{"formula": "SiGe7", "sg": "Amm2, #38", "case": "neutral V_Ge (site 4 of 5), Si-rich environment, 32 atoms per supercell", "xc": "GGA-PBE", "remark": "doubtful", "formation enthalpy [eV]": 2.2}
{"formula": "AlB5N6", "sg": "Cm, #8", "case": "neutral V_N (site 1 of 6), 36-atom cell, μi = μi(pure element)", "xc": "r2SCAN meta-GGA", "remark": "doubtful: it includes the strain energy of another functional's geometry", "formation enthalpy [eV]": 7.1}
{"formula": "Ir3Rh", "sg": "I4/mmm, #139", "case": "neutral Rh_Ir (site 1 of 2), Rh-rich environment, 32 atoms per supercell", "xc": "DFT-LDA", "remark": "doubtful: it includes the strain energy of another functional's geometry", "formation enthalpy [eV]": -0.1}
{"formula": "Pt10GaAlP2", "sg": "Pmmm, #47", "case": "neutral Al_Pt (site 4 of 4), 28-atom cell, μi = μi(pure element)", "xc": "SevenNet-0 (machine-learned potential)", "formation enthalpy [eV]": -1.5}
{"formula": "YHg", "sg": "Pm-3m, #221", "case": "neutral O_i, Y-rich environment, 32 atoms per supercell", "xc": "GGA-PBEsol", "formation enthalpy [eV]": -3.9}
{"formula": "PdAu", "sg": "R-3m, #166", "case": "neutral V_Au, Pd-rich limit, 32-atom supercell under -0.5% (0001) biaxial strain ({111} of the parent cubic lattice)", "xc": "GGA-PBEsol", "formation enthalpy [eV]": 1.2}
{"formula": "CoAl", "sg": "P213, #198", "case": "neutral Co_Al, Al-rich environment, 32 atoms per supercell", "xc": "MACE-MPA-0 (machine-learned potential)", "formation enthalpy [eV]": 2.4}
{"formula": "In3GaS6", "sg": "R3, #146", "case": "neutral Xe_i, 30-atom cell, μi = μi(pure element)", "xc": "GGA-PBEsol", "remark": "doubtful: the cells may differ in a second way, such as a distortion that only some of them made, so their differences needn't come from the stated change", "formation enthalpy [eV]": 3.3}
{"formula": "NbSi3C4", "sg": "P3m1", "case": "neutral Nb interstitial, 32-atom cell, from the pure elements", "xc": "GGA-PBEsol", "remark": "doubtful: it includes the strain energy of another functional's geometry", "formation enthalpy [eV]": 4.1}
{"formula": "Hf2ZrSnO8", "sg": "Pmmm, #47", "case": "neutral V_Hf (site 2 of 2), 24-atom cell, μi = μi(pure element)", "xc": "r2SCAN+rVV10", "remark": "doubtful: it includes the strain energy of another functional's geometry", "formation enthalpy [eV]": 19.2}
{"formula": "BaZrO3", "sg": "I4/mcm, #140", "case": "neutral V_O (site 1 of 2), 30-atom cell, μi = μi(pure element)", "xc": "GGA-PBEsol", "remark": "doubtful: it includes the strain energy of another functional's geometry", "formation enthalpy [eV]": 6.7}
{"formula": "Hg5In2Te8", "sg": "I-4m2, #119", "case": "neutral Hg_i, 30-atom cell, μi = μi(pure element)", "xc": "revPBE+D3", "remark": "doubtful: it includes the strain energy of another functional's geometry", "formation enthalpy [eV]": 1.5}